[ωB97M-V/SMD//B3LYP-D4 with 12 explicit outer waters] reaction [Zn(NH3)5]²⁺ + NH3 ⇌ [Zn(NH3)6]²⁺ in aqueous solution (remark: this method missed its lab check; the method's mean absolute error on like measurements is 1.8 log units): log10 of the binding constant at 25 °C = 0.2, standard Gibbs energy of reaction at 25 °C = -1.1 kJ/mol
[one-shot HSE06 on r²SCAN+rVV10 orbitals and geometries] polar o-phase (Pca21) ZrO2 (011) film with 6 layers of metal ions and vacuum on both sides, polar axis c, with 1 × (OH⁻ added on the positive face and H⁺ added on the negative face) per 38 Å² cell (remark: not checked against measurements; sensitive to the arrangement of H; the k-mesh can miss a band edge): ionisation energy (polarization's positive face) = 7.65 eV, ionisation energy (polarization's negative face) = 6.63 eV, electron affinity (polarization's positive face) = 2.57 eV, electron affinity (polarization's negative face) = 1.54 eV, theoretical band gap (counting any surface states) = 5.1 eV
[DFT-r2SCAN] Cl in place of Sc at the Σ = 3 (112) symmetric tilt grain boundary (tilt axis [1-10]) in L1_2 Al3Sc, most stable site, one solute atom per 1.64 nm²: shortest Cl-Al distance from the solute = 2.63 Å, shortest Cl-Sc distance from the solute = 2.69 Å, Bader charge of the Cl solute = -0.99 e, Voronoi volume of the Cl solute = 19.8 Å³
[B2GP-PLYP-D3(BJ)//ωB97X-D3(BJ)] O⁻ production by DEA to gas-phase MnO3Cl with MnO2Cl as the neutral fragment (remark: not checked against measurements; the double hybrid and the other functionals disagree; a ground state's spin is unsure; spin-contaminated): thermochemical threshold energy at 0 K = 5.17 eV